At the ωB97M-V/SMD//B3LYP-D4 level, the first intermediate in the aqueous cleavage of the Si-H bond of Si(SiH3)F2-H (a cluster model of silicon) by OH⁻ with N(CH3)4⁺ (3 further explicit waters, etchant at 1 mol/L, its parts already together, associative path; at this point: adduct) shows a WBI of the Si–H bond to the leaving group of 0.85, an IAO charge on the central Si atom of 1.32 e, a net atomic charge of the leaving H from IAO population analysis of -0.23 e and a Wiberg bond order of the new Si–O bond of 0.67.

According to ωB97M-V/SMD//B3LYP-D4, the intermediate in the aqueous oxidation of the Si-H bond of Si(SiH3)3-H (a cluster model of silicon) by HO2⁻ (2 further explicit waters, etchant at 1 mol/L, multistep oxidation; at this point: adduct) has a WBI of the Si–H bond to the leaving group of 0.69, an IAO charge on the central Si atom of 0.27 e, a net atomic charge of the leaving H from IAO population analysis of -0.29 e and a Wiberg bond order of the new Si–O bond of 0.36.

According to ωB97M-V/SMD//B3LYP-D4, the intermediate in the aqueous oxidation of the Si-H bond of SiH3-H by H2O2 with NH3 (3 further explicit waters, etchant at 1 mol/L, its parts already together, multistep oxidation; at this point: adduct) has a WBI of the Si–H bond to the leaving group of 0.90, an IAO charge on the central Si atom of 0.64 e, a net atomic charge of the leaving H from IAO population analysis of -0.19 e and a Wiberg bond order of the new Si–O bond of 0.27.